crystal  symmetry  functional  average distance from the Cl site to its 6 nearest neighbors [angstrom]
CsRbK4Cl6  C2/m  HSE06  3.260